Simulation summary

r²SCAN run on In₃CuAgAu (110) (C2/m), 14.1 Å thin film finished: work function = 4.22 eV
LDA run on Zn₃ScMg (001) (Cmcm), 8.7 Å thin film finished: work function = 4.37 eV
HSE06 run on Ru3CuAl2 (P-3m1), (10-10) surface, 7.3 Å film finished: work function = 4.84 eV
v2-sregTM run on NbTi₂B₄ (100) (Immm), 7.6 Å thin film finished: work function = 4.03 eV
HSE06 run on IrMg₃Ca₂ (10-10) (P6₃/mmc), 5.1 Å thin film finished: work function = 2.74 eV
HSE06 run on GaIrSc (100) (Pnma), 9.5 Å thin film finished: work function = 3.19 eV
v2-sregTM run on Mn3Ir (Pm-3m), (111) surface, 4.1 Å film finished: work function = 5.16 eV
HSE12s run on Al₄Pt₂Rh (10-11) (R-3m), 10.8 Å thin film finished: work function = 3.99 eV
HSE06 run on Nb₃Ti₄ (110) (I4/mmm), 9.2 Å thin film finished: work function = 4.65 eV
HSEsol run on AuCoHf₂ (010) (P2₁/m), 6.2 Å thin film finished: work function = 4.00 eV
PBEsol run on ScRu4Sn6 (I-42m), (001) surface, 4.9 Å film finished: work function = 4.51 eV
PBEsol run on silver(II) fluoride (101) (I4/mcm), 8.6 Å thin film finished: work function = 6.75 eV
PBEsol run on Ni₂ScSb (11-20) (P6₃/mmc), 10.5 Å thin film finished: work function = 4.30 eV
vdW-DF-C09 run on IrBi2 (C2/m), (001) surface, 5.8 Å film (remark: doubtful: the cells may differ in a second way, such as a distortion that only some of them made, so their differences needn't come from the stated change) finished: work function = 4.11 eV
r²SCAN run on CuRh₃Ti₂ (10-10) (P-3m1), 7.4 Å thin film finished: work function = 4.08 eV
HISS run on Ag₅Au (110) (P4/mmm), 8.2 Å thin film finished: work function = 4.11 eV